CoAl (110)/baddeleyite-type ZrO2 (001) | r2SCAN+rVV10 | spacing: 1.31 Å
Rh(001) on SiO2(0001) (quartz structure) | r2SCAN+rVV10 | spacing: 3.07 Å
Os(0001) on La2SiO5(−101) (X1 oxyorthosilicate structure) | r2SCAN+rVV10 | spacing: 2.11 Å
In (101)/SrO-terminated SrTiO3 (001) | r2SCAN+rVV10 | spacing: 2.73 Å
Pt(111) on Sc2O3(110) (bixbyite structure) | r2SCAN+rVV10 | spacing: 2.06 Å
Co (0001)/corundum-type Ga2O3 (0001) | r2SCAN+rVV10 | spacing: 2.08 Å
Pd (001)/corundum-type In2O3 (0001) | r2SCAN+rVV10 | spacing: 1.91 Å
Co (0001)/BaO (110) | r2SCAN+rVV10 | spacing: 1.53 Å